DFT results

Within r2SCAN meta-GGA, an In atom (neighbours O at 2.04, 2.05, 2.24, 2.28 and 2.56 Å; H at 1.97 Å; nearest metal Zn at 3.03 Å; 1.97 Å from the defect) at an O vacancy holding one H (charge 0; as H on metal; the missing O was bonded to 1 In, 2 Ga and 1 Zn; nearest metals Ga at 1.8 Å, In at 1.9 Å, Zn at 2.6 Å, Ga at 2.6 Å and In at 3.6 Å) in In-Ga-Zn oxide (amorphous, 1:2:1 metal atomic ratio) (remark: not checked against measurements; a learned potential made the glass; this method's Ga and In couplings were 30 to 70% too small in two measured radicals; the isotropic part lacks core polarization; this form is never the stable one in HSE06) is found to have an isotropic ¹¹⁵In hyperfine coupling of 74.7 MHz, a principal ¹¹⁵In hyperfine value (smallest in size) of 61.5 MHz, a principal ¹¹⁵In hyperfine value (middle in size) of 63.9 MHz and a principal ¹¹⁵In hyperfine value (largest in size) of 98.6 MHz.

An In atom (neighbours O at 2.05, 2.07, 2.18 and 2.29 Å; nearest metal Zn at 3.18 Å; 2.23 Å from the defect) with the most spin in its sphere at an O vacancy with one H 3.4 Å away (charge 0; as H on metal; the missing O was bonded to 2 In and 2 Ga; the metals nearest to the vacant site are In at 2.2 Å, In at 2.3 Å, Zn at 2.4 Å, In at 2.7 Å and Ga at 3.2 Å) in In-Ga-Zn oxide (amorphous, 2:3:1 metal atomic ratio) was studied in LAK on r²SCAN geometries (remark: not checked against measurements; a learned potential made the glass; the isotropic part lacks core polarization; this form is never the stable one in HSE06), where its isotropic ¹¹⁵In hyperfine coupling equals 2564 MHz, its principal ¹¹⁵In hyperfine value (smallest in size) equals 2503 MHz, its principal ¹¹⁵In hyperfine value (middle in size) equals 2508 MHz and its principal ¹¹⁵In hyperfine value (largest in size) equals 2681 MHz.